Simulation summary

crystal; space group; functional; remark; highest zone-center phonon frequency [cm-1]
hexagonal PtHfSi; P-62m, no. 189; MACE-MPA-0 (machine-learned potential); without LO-TO splitting; 372